| Compound | Space group | Theory | Result |
|---|---|---|---|
| CrRhTa₆ | I4/mmm, #139 | r²SCAN | small-sphere absorption in water over the 400–700 nm range 13 μm²/μm³; small-sphere absorption in water over the 700–1350 nm range 3.7 μm²/μm³ |
| CaMg₄Rh₂ | P4₂/mnm, #136 | r²SCAN | L* (CIELAB colour) 83; CIELAB a* 0.00; CIELAB yellow-blue coordinate b* 4; CIE 1976 a,b chroma 4 |